r²SCAN+rVV10 run on film of YPt2(100) [Fd-3m] on AgAuF4(100) [I4/mcm] (remark: this method failed a lab check: work of separation) finished: work per unit area to separate the interface into two free surfaces = 2.98 J m-2
r²SCAN+rVV10 run on La(111)/anti-anatase-type Mo2N(001) interface (remark: this method failed its lab check) finished: reversible work per unit area to separate the interface into two free surfaces = 2.88 J m-2, W_adh (upper limit 2 × metal surface energy) = 1.70 J m-2, equilibrium wetting angle θ_eq = 0 degrees
r²SCAN+rVV10 run on film of BN(0001) [P63/mmc] on Na3P(0001) [P63/mmc] finished: work per unit area to separate the interface into two free surfaces = 0.25 J m-2, smallest cross-interface atomic separation = 2.76 Å, interface dipole (ID) = -0.26 eV
r²SCAN+rVV10 run on film of WSe2(0001) [P63/mmc] on Tb2O2Te(101) [I4/mmm] finished: work per unit area to separate the interface into two free surfaces = 0.47 J m-2, smallest cross-interface atomic separation = 3.09 Å, interface dipole (ID) = 0.93 eV